Calculations on SrPbTi2O6 [Amm2] (-2% biaxial strain in the (001) plane) with SevenNet-l3i5+D3(BJ) (machine-learned potential) yield an average volume per atom of 13 Å³/atom.
With MACE-MPA-0 (machine-learned potential), we obtain for LuO<sub>4</sub>Ta [Pc] a bulk modulus K of 149 GPa.